DFT results

crystal & system & theory & remark & result \\
\hline
solid Mn2(C8H6)(CO)6 (C8H6 has SMILES C1=CC2=CC=CC2=C1) & crystal of discrete molecules packed in P$\bar{1}$, 1 f.u. in the primitive cell & PBE0-D4//rev-vdW-DF2 & the same calculation in rev-vdW-DF2 missed its lab check on differences between like compounds; melting and decomposition are ignored; this method overstates metal-organics' vapor pressures, on average over tenfold & common logarithm of the equilibrium vapor pressure in Pa at 25 °C -0.6; common logarithm of the equilibrium vapor pressure in Pa at 75 °C 2.0; common logarithm of the equilibrium vapor pressure in Pa at 125 °C 3.9; common logarithm of the equilibrium vapor pressure in Pa at 175 °C 5.4; solid–vapour equilibrium temperature at 1 Torr 352 K \\
solid Fe(C5H7O3)3 (C5H7O3 has SMILES COC(=O)C=C(C)[O-]) & hypothetical molecular crystal built by substitution into the Al analogue's structure, P$\bar{1}$, 2 f.u. per primitive cell & r2SCAN-D4//rev-vdW-DF2 & the same calculation in rev-vdW-DF2 missed its lab check on differences between like compounds; melting and decomposition are ignored; this method overstates metal-organics' vapor pressures, on average over tenfold & common logarithm of the equilibrium vapor pressure in Pa at 25 °C -3.1; common logarithm of the equilibrium vapor pressure in Pa at 100 °C 1.4; common logarithm of the equilibrium vapor pressure in Pa at 150 °C 3.5; common logarithm of the equilibrium vapor pressure in Pa at 200 °C 5.2; solid–vapour equilibrium temperature at 1 Torr 388 K \\